Computed values

Crystal & Symmetry & Case & Theory & Remark & Result & measured \\
\hline
Cu2ZrS3 (copper zirconium sulfide) & - & Cu_S⁰ (next to 3 Cu and 1 Zr) in a sheet, 36-atom cell & r²SCAN & doubtful & VBM depth below vacuum 4.39 eV & - \\
CrB-type scandium monosilicide & - & Bi_Sc, 12.5% Bi & rMS-RPBEl & - & density of states within about 0.4 eV of the Fermi energy 0.481 states/eV per atom & - \\
theta-aluminium oxide(100) surface & - & 11.5 Å film & GGA-PBEsol & - & EA 2.58 eV & Al2O3 (phase not stated): electron affinity 1.92 eV \\
RhSbSe4 & - & As_Se (next to 1 Rh and 2 Sb) in a sheet, 1 in 24 & WC & - & WF 5.55 eV & - \\
monoclinic Pt4TiZrHf2S16 & C2/m, #12 & - & SOGGA11-X & - & theoretical band-gap energy 3.00 eV & - \\
cubic Zr4O (zirconium oxide) & Pm-3m, #221 & - & SCAN+rVV10 & - & density of states within about 0.4 eV of the Fermi energy 0.774 states/eV per atom & - \\
intermetallic Au2Ag12In5 & - & (100) slab, about 13 Å thick (on the ordered crystal's own axes), with Al for the outermost In & HSE & - & density of states within about 0.2 eV of the Fermi energy 0.291 states/eV per atom & - \\
tetragonal intermetallic SrIn6Ga2 & P4/mmm, #123 & In_Sr⁰, 36-atom cell, from the pure elements & GGA-PBEsol & - & formation enthalpy 2.12 eV & - \\
trigonal LiRbGeF6 & P312, #149 & - & HISS+SOC & - & theoretical Eg (direct) 9.965 eV & - \\
trigonal Mg3Nb6O11 (magnesium niobium oxide) & P-3m1, #164 & Sr_Mg (4-fold site), 1 in 6 & DD-r2SCANH & - & theoretical maximum gap around the Fermi energy 1.451 eV; theoretical occupied-unoccupied gap 1.451 eV & - \\
trigonal intermetallic Au3Ag2In4 & P3m1, #156 & - & r²SCAN & - & density of states within about 0.4 eV of the Fermi energy 0.339 states/eV per atom & - \\
iron tetraphosphide & - & (110) slab, about 9 Å thick, with As for the outermost P & DFT-LDA & - & VBM depth below vacuum 5.05 eV & - \\